CuAl2-type iron distannide; r2SCAN; elongation of the Wulff polyhedron 1; ECS flatness 1.126; area-weighted mean surface energy from the Wulff construction 0.77 J m-2; energy of formation for a particle 5 nanometres in size 0.245 eV per atom; sphericity of the Wulff shape 0.92